Computed values

amorphous Si3N4 with 4.3 NH2 and 4.3 NH per nm², reaction N-H* + Ir(MeCp)(chd) → N-Ir(chd)* + MeCpH (Ir(MeCp)(chd) = (1,3-cyclohexadiene)(methylcyclopentadienyl)iridium), 1.16 nm² cell by r2SCAN+rVV10 (remark: one patch of a glass that a learned potential made; the slab has a lower form) => transition-state Bader charge of the reacting Ir atom 0.74 e
bare W(110), reaction MoCl5 → MoCl4* + Cl* at a full inhibitor layer of CF3C2H4SH (bound by CF3C2H4SH → C3H4SF3* + ½ H2; 6.1 per nm²), 1.48 nm² cell, gas at 10 Pa by transition-state theory on r2SCAN+rVV10 (remark: not checked against measurements; an inhibitor lifts off the surface, over an unknown barrier; from a constrained structure, not a true saddle; includes a rearrangement of the surface; the inhibitors move aside, over an unknown barrier; the top may be a constrained point on the way into the layer; with estimated vibrations) => Arrhenius parameter E_a for the rate constant from the adsorbed state at 400 °C 3.64 eV, log10 of the pre-exponential factor for the reaction from the adsorbed state in s⁻¹ at 400 °C 11.8, common logarithm of the forward reaction rate coefficient (per second, from the adsorbed state) at 400 °C -15.5, log10 of the probability of reaction per gas-surface collision at 400 °C -30.5
clean Cu(111) surface, reaction Mn(EtCp)2 → Mn(EtCp)* + EtCp* (Mn(EtCp)2 = bis(ethylcyclopentadienyl)manganese), 0.88 nm² cell by r2SCAN+rVV10 (remark: not checked against measurements; the gas's spin state is unsure) => reaction energy before product desorption, relative to the separated reactants -2.70 eV
amorphous WO3 with 4.1 OH per nm² (a model of tungsten's native oxide), carrying the product of O-H* + Ru(acac)3 → O-Ru(acac)2* + Hacac, H2 adsorbed, 1.46 nm² cell by r2SCAN+rVV10 (remark: one patch of a glass that a learned potential made; the precursor's own reaction is doubtful) => nearest-neighbour distance from the molecule's H to surface O 2.55 Å, Bader charge of the adsorbate 0.00 e
amorphous HfO2 with 6.7 OH/nm², (cyclopentadienyl)indium adsorbed, 1.19 nm² cell, gas at 10 Pa by transition-state theory on HSE06-D3(BJ)//r2SCAN+rVV10 (remark: not checked against measurements; one patch of a glass that a learned potential made) => log10(θ) at adsorption-desorption equilibrium for the intact molecule, 250 °C, reactions ignored -2.8
Mo(110), with half a layer of O in threefold hollows (2×1), reaction C4H9S* → C4H9* + S* at a full inhibitor layer of butanethiol (bound by BuSH → C4H9S* + ½ H2; 5.0 per nm²), 1.82 nm² cell by optB88-vdW//r2SCAN+rVV10 (remark: r2SCAN+rVV10 missed its lab check on layers' densities and losses) => energy barrier to reaction 1.00 eV
clean (100) surface of TiN, inhibitor layer of pinacolborane (bound by HBpin → HBpin*), 1.78 nm² cell by optB88-vdW//r2SCAN+rVV10 (remark: r2SCAN+rVV10 missed its lab check on layers' densities and losses; its electronic state is in doubt) => saturation density of molecules, until sites are exhausted or further molecules bind over 0.5 eV more weakly than the first 2.2 molecules per nm²
dried amorphous SiO2, with strained, exposed Si and 1.4 free OH per nm², reaction O-H* + HfCl4 → O-HfCl3* + HCl at a full inhibitor layer of (dimethylamino)trimethylsilane (bound by SiMe3(NMe2) → SiC3H9* + C2H6N*; 0.7 per nm²), 1.45 nm² cell, gas at 10 Pa by transition-state theory on HSE06-D3(BJ)//r2SCAN+rVV10 (remark: not checked against measurements; one patch of a glass that a learned potential made; the slab has a lower form; with estimated vibrations) => Arrhenius parameter E_a for the rate constant from the adsorbed state at 250 °C 0.60 eV, common logarithm of the forward reaction rate coefficient (per second, from the adsorbed state) at 250 °C 8.0, log10 of the rate constant of the reverse reaction in s⁻¹ at 250 °C 9.5, log10 of the probability of reaction per gas-surface collision at 250 °C -0.6
bare Pt(111), reaction MoO2Cl2 → MoO2Cl* + Cl* at a full inhibitor layer of acetic acid (bound by AcOH → C2H3O2* + ½ H2; 7.2 per nm²), 1.67 nm² cell, gas at 10 Pa by transition-state theory on optB88-vdW//r2SCAN+rVV10 (remark: not checked against measurements; an inhibitor lifts off the surface, over an unknown barrier; from a constrained structure, not a true saddle; includes a rearrangement of the surface; the inhibitors move aside, over an unknown barrier; the top may be a constrained point on the way into the layer; with estimated vibrations) => Arrhenius parameter E_a for the rate constant from the adsorbed state at 400 °C 1.32 eV, common logarithm of the forward reaction rate coefficient (per second, from the adsorbed state) at 400 °C 2.7, log10 of the rate constant of the reverse reaction in s⁻¹ at 400 °C 3.0, log10(r_fwd / s⁻¹) per site at 400 °C, reverse reaction neglected -5.9
clean Ru(0001) surface, reaction Si(OH)(OtBu)3 → C12H27O4Si* + H* (by O-H scission; Si(OH)(OtBu)3 = tris(tert-butoxy)(hydroxy)silane) at a full inhibitor layer of aniline (bound by aniline → C6H6N* + ½ H2; 1.9 per nm²), less one molecule per cell,, 1.57 nm² cell, gas at 10 Pa by transition-state theory on optB88-vdW//r2SCAN+rVV10 (remark: not checked against measurements; an unconfirmed saddle; with estimated vibrations) => Arrhenius parameter E_a for the rate constant from the adsorbed state at 250 °C 0.03 eV, common logarithm of the forward reaction rate coefficient (per second, from the adsorbed state) at 250 °C 12.8, log10 of the probability of reaction per gas-surface collision at 250 °C 0.0
clean Co(0001) surface, reaction Co(CO)3(NO) → O* + C3CoNO3*, 0.84 nm² cell by RPBE//r2SCAN+rVV10 (remark: not checked against measurements) => energy of the adsorbed products relative to the separated reactants, with surface annealing -2.24 eV
amorphous MoO3 slab with a surface OH density of 4.1 per nm², modeling the native oxide on molybdenum, reaction Ru(tmm)(CO)3 → Ru(tmm)(CO)2* + CO (Ru(tmm)(CO)3 = tricarbonyl(trimethylenemethane)ruthenium) at a full inhibitor layer of 3-hexyne (bound by hexyne + H* → C6H11*; 2.7 per nm²), 1.46 nm² cell, gas at 10 Pa by transition-state theory on optB88-vdW//r2SCAN+rVV10 (remark: not checked against measurements; an unconfirmed saddle; one patch of a glass that a learned potential made; with estimated vibrations) => log10 of the site-normalized net reaction rate in s⁻¹ at 150 °C, with competing channels neglected -14.2, log10 of the site-normalized net reaction rate in s⁻¹ at 250 °C, with competing channels neglected -11.4, log10 of the site-normalized net reaction rate in s⁻¹ at 350 °C, with competing channels neglected -9.5
Cl-terminated Si0.5Ge0.5(100)-(2×1) (one Cl per dimer atom), reaction Cl* + Si3H8 → H* + SiH(SiH3)2Cl, 1.22 nm² cell by r2SCAN+rVV10 (remark: this method missed its lab check on barriers; one random arrangement of the alloy) => reaction barrier from the adsorbed state 1.42 eV, apparent barrier (transition state vs. separated reactants) 1.10 eV
amorphous Al2O3 with 7.2 OH/nm², reaction [C6H5N]H* + MoO2(acac)2 → [C6H5N]MoO2(acac)* + Hacac (MoO2(acac)2 = bis(acetylacetonato)dioxomolybdenum) at a full inhibitor layer of aniline (bound by aniline + OH* → C6H6N* + H2O; 4.5 per nm²), less one molecule per cell,, 1.11 nm² cell by optB88-vdW//r2SCAN+rVV10 (remark: not checked against measurements; crowded by its periodic images; one patch of a glass that a learned potential made; the slab has a lower form) => reaction barrier from the adsorbed state 1.60 eV
Si(100)(2×1) saturated with one OH/H pair per dimer (all OH on one side of the row), reaction O-[C3H9Si]* + HfCl4 → O-HfCl3* + [C3H9Si]Cl at a full inhibitor layer of (dimethylamino)trimethylsilane (bound by SiMe3(NMe2) + H* → SiC3H9* + C2H7N; 3.4 per nm²), less one molecule per cell,, 1.18 nm² cell, gas at 10 Pa by transition-state theory on optB88-vdW//r2SCAN+rVV10 (remark: not checked against measurements; with estimated vibrations) => log10 of the site-normalized net reaction rate in s⁻¹ at 150 °C, with competing channels neglected -13.1, log10 of the site-normalized net reaction rate in s⁻¹ at 250 °C, with competing channels neglected -10.9, log10 of the site-normalized net reaction rate in s⁻¹ at 350 °C, with competing channels neglected -9.3
hydroxylated monoclinic ZrO2(-111), with 4.5 bridging OH per nm², carrying the product of O-H* + MoO2(acac)2 → O-MoO2(acac)* + Hacac, reaction MoO2(acac)* + H2 → (MoO2(acac)·H2)* (with its H-H bond parted), 1.33 nm² cell by r2SCAN+rVV10 (remark: not checked against measurements; a lower path may exist) => reaction barrier from the adsorbed state 1.81 eV, apparent barrier (transition state vs. separated reactants) 1.62 eV